DFT results

HSE06 ΔSCF on r²SCAN+rVV10 geometries gives a C atom (in C8H21HfO4; bonded to 2 H, O and C; C-O 1.42 Å, C-C 1.51 Å; one of 3 alike) of reacted Hf(OEt)4 (turned into C8H21HfO4 (with H from the slab, on O)) on α-cristobalite SiO2(101) with 4.9 single silanols per nm² (coverage 0.61 per nm²) (remark: its lab check passed, but had no case like this; other products may be lower) a core-level C 1s binding energy (from the vacuum level of the adsorbate-free surface, calibrated to one measured line) of 291.39 eV.